r2SCAN on HSE06 geometries run on zincite (ZnO), Fe(Zn), charge +1, spin 5/2, about C3v symmetry, nucleus: Zn with 4 O at 1.95 to 2.03 Å, 3.26 Å from the atom with the most spin, mean of 9 alike (remark: the isotropic part lacks core polarization) finished: a_iso(⁶⁷Zn) = 0.62 MHz, axial hyperfine parameter b(⁶⁷Zn) (where A∥ = a + 2b) = 0.23 MHz